First-principles data

crystal & symmetry & system & theory & remark & result \\
\hline
amorphous Al2O3 with 7.2 OH/nm² & - & reaction O-H* + Ti(NMe2)4 → O-Ti(NMe2)3* + HNMe2 (Ti(NMe2)4 = tetrakis(dimethylamido)titanium), supercell area 1.11 nm², p_gas = 10 Pa & transition-state theory on rev-vdW-DF2//r²SCAN+rVV10 & this method missed its lab check on sticking probabilities; one patch of a glass that a learned potential made; other bonds change too; the slab has a lower form & log10 of net reaction events per site per second at 150 °C, disregarding competing reactions 4.0; log10 of net reaction events per site per second at 250 °C, disregarding competing reactions 2.3; log10 of net reaction events per site per second at 350 °C, disregarding competing reactions 0.8; log10 of net reaction events per site per second at 450 °C, disregarding competing reactions -0.2 \\
elementary step MoF6* → MoF5* + F* on H-covered Mo(110) with 5.3 preadsorbed H atoms per nm² & - & surface cell area 1.12 nm² & harmonic transition-state theory on rev-vdW-DF2 & this method missed its lab check on clean surfaces' barriers; DFT didn't follow the whole path; the saddle is mainly another motion than the bond's breaking; may be too fast, as any rise to the separated fragments isn't counted; further bonds break past the saddle & lg(k_fwd/s⁻¹) at 200 °C 8.1; lg(k_fwd/s⁻¹) at 300 °C 8.8; lg(k_fwd/s⁻¹) at 400 °C 9.3 \\
3C polytype of SiC (F-43m) with antimony substituting for 6.25% of the carbon at a dopant density of 3.0×10²¹ cm⁻³ & - & neutral dopants in a periodic supercell, undoped r2SCAN lattice parameters, without SOC & HSE06 on r²SCAN geometries & not checked against measurements & energy shift upon doping of the lowest component of the split valence band maximum -0.783 eV; spectral weight (SW) of the lowest of the levels split from the top of the valence band 41 %; doping-induced shift of the second-lowest VBM-derived level 0.656 eV; spectral weight (SW) of the second lowest of the levels split from the top of the valence band 53 % \\
amorphous SiO2 with 4.1 OH/nm² & - & MoOF4 adsorbed, supercell area 1.45 nm², p_gas = 10 Pa & transition-state theory on r²SCAN+rVV10 & not checked against measurements; one patch of a glass that a learned potential made; the slab has a lower form & log10(θ) at adsorption-desorption equilibrium for the intact molecule, 250 °C, reactions ignored -3.9 \\
a-In–Ga–Zn–O with cation ratio In:Ga:Zn = 2:1:1 & - & Ga atom (bonded to 4 O at 1.83 to 1.92 Å), quenched, defect-free, sample ID 3 & r²SCAN with semicore states & such values missed their lab check; a learned potential made the glass & ⁷¹Ga quadrupole coupling constant (C_Q) -19.6 MHz \\
the gas-phase dissociation HfCp2(OH) → HfCp(OH) + Cp & - & - & r²SCAN-D4//ωB97X-D3(BJ) & not checked against measurements & bond dissociation energy (BDE) at 0 K 4.37 eV \\
aqueous Hf–O hydrolysis (cluster: Hf(OH)3-OHf(OH)3, model for: HfO2, reagent: H2O, assisting species: NH3) & - & microsolvated by 3 additional H2O, c(etchant) = 1 mol/L, bond hydrolysis & ωB97M-V/SMD//B3LYP-D4 & this method missed its lab check; the metal has fewer neighbors than in many solids, so may react far more easily than its film; the metal may hold too few waters; ωB97M-V's barriers on metals are below measured ones; forms with a further bridge, which can be much lower, were left out & activation free energy at 25 °C (largest rise from the reactants or any earlier minimum) 58.7 kJ/mol; log10 of the Eyring rate constant per bond (s⁻¹) at 25 °C and 1 M etchant 2.5 \\
AlN & P63mc, hexagonal & hexagonal wurtzite, hydrostatic pressure held at 8 GPa, stretched along [0001], other stresses kept at their hydrostatic values, stress and strain zeroed after pressurization & r2SCAN & - & strain perpendicular to both the pulling direction and [2-1-10] at 15% axial extension -1.7 %; strain perpendicular to both the pulling direction and [2-1-10] at 17.5% axial extension -1.7 %; strain perpendicular to both the pulling direction and [2-1-10] at 20% axial extension -1.6 %; strain perpendicular to both the pulling direction and [2-1-10] at 22.5% axial extension -1.4 % \\